Calculated properties

r2SCAN meta-GGA predicts that W substituting for Ta in AlTaO4 (Cmmm) (1 in 4) has a net spin moment of the cell of 1 μB and a largest spin moment on one atom of 0.695 μB.
DFT (PBE) gives Sb at the Se position in Cd<sub>2</sub>SSe (R3m) (1 in 7) (remark: doubtful: the moment doesn't fit the electron count, so bands are partly filled on this k-mesh) a net spin moment of the cell of 0.857 μB and a largest spin moment on one atom of 0.166 μB.
DFT (PBEsol) gives Co at the Zn position in CdZnO<sub>2</sub> (P3m1) (1 in 9) (remark: doubtful: the moment doesn't fit the electron count, so bands are partly filled on this k-mesh) a net spin moment of the cell of 3.125 μB and a largest spin moment on one atom of 2.588 μB.
PBEsol+D3 gives Bi substituting for Si in SiC (R3m) (under +2% of biaxial strain in the (111) plane, 1 in 16) (remark: doubtful) a net spin moment of the cell of 0.155 μB and a largest spin moment on one atom of 0.003 μB.
r2SCAN meta-GGA gives B at the S position in SrSO<sub>3</sub> (P2<sub>1</sub>/m) (1 in 6) a net spin moment of the cell of 1 μB and a largest spin moment on one atom of 0.189 μB.
DFT (PBE) predicts that a neutral Mo vacancy in α-MoCl<sub>3</sub> (C2/m) (32-atom cell) has a net spin moment of the cell of 0.001 μB and a largest spin moment on one atom of 1.758 μB.
DFT (PBEsol) gives a neutral Al vacancy (next to 1 As and 3 P) in Al<sub>2</sub>PAs (R3m) (28-atom cell) (remark: doubtful: the moment doesn't fit the electron count, so bands are partly filled on this k-mesh) a net spin moment of the cell of 1.665 μB and a largest spin moment on one atom of 0.144 μB.
r2SCAN meta-GGA predicts that N at the O position (2-fold site) in ZnWO<sub>4</sub> (P2/c) (1 in 16) has a net spin moment of the cell of 1 μB and a largest spin moment on one atom of 0.562 μB.
DFT (PBE) gives Sb substituting for Pb in a sheet of PbBr2 (25% Sb) a net spin moment of the cell of 1 μB and a largest spin moment on one atom of 0.380 μB.
DFT (PBEsol) gives Cl at the O position (4-fold site) in LiBO<sub>2</sub> (P2<sub>1</sub>/c) (1 in 16) a net spin moment of the cell of 1 μB and a largest spin moment on one atom of 0.242 μB.
DFT (PBE) gives the neutral Cu interstitial in GaAl<sub>4</sub>P<sub>5</sub> (Cm) (30-atom cell) (remark: doubtful) a net spin moment of the cell of 0.233 μB and a largest spin moment on one atom of 0.027 μB.
optB88-vdW predicts that Bi at the Ge position in Ge<sub>3</sub>N<sub>4</sub> (I-43d) (8.33% Bi) (remark: doubtful) has a net spin moment of the cell of 0.395 μB and a largest spin moment on one atom of 0.059 μB.
DFT (PBE) gives C substituting for P (site 1 of 2) in a sheet of Ge4P2BrCl (12.5% C) (remark: doubtful) a net spin moment of the cell of 0.299 μB and a largest spin moment on one atom of 0.035 μB.
r2SCAN meta-GGA predicts that a neutral C vacancy in Na<sub>2</sub>PdC<sub>2</sub> (P-3m1) (30-atom cell) has a net spin moment of the cell of 1.999 μB and a largest spin moment on one atom of 0.502 μB.
r²SCAN+rVV10 predicts that a neutral Ge vacancy (site 1 of 2) in HfGe<sub>2</sub>SiO<sub>8</sub> (P2) (24-atom cell) has a net spin moment of the cell of 4 μB and a largest spin moment on one atom of 0.615 μB.
DFT (PBEsol) predicts that a neutral Si vacancy (next to 2 Si and 2 Sn) in SnSi3 (P-4m2) (32-atom cell) (remark: doubtful) has a net spin moment of the cell of 0.496 μB and a largest spin moment on one atom of 0.040 μB.